| Compound | System | Theory | Remark | Thermodynamic energy threshold E_thr at 0 K [eV] |
|---|---|---|---|---|
| gas-phase dissociative electron attachment e⁻ + SiMe2(OiPr) → SiMe(OiPr)⁻ + CH3 | - | B2GP-PLYP-D3(BJ)//ωB97X-D3(BJ) | not checked against measurements | 2.11 |
| gas-phase dissociative electron attachment e⁻ + Ta(iPr)Cl4 → TaCl4⁻ + iPr | - | r2SCAN-D4//ωB97X-D3(BJ) | not checked against measurements; a ground state's spin is unsure | 0.26 |
| gas-phase dissociative electron attachment e⁻ + In(acac) → In⁻ + acac | acac: acetylacetonato | ωB97M-V//ωB97X-D3(BJ) | not checked against measurements; an atom's spin-orbit lowering may be too small | 3.60 |
| gas-phase reaction e + W(CO)4(PF3) → CO⁺ + W(CO)3(PF3) + 2e | - | B2GP-PLYP-D3(BJ)//ωB97X-D3(BJ) | not checked against measurements | 16.07 |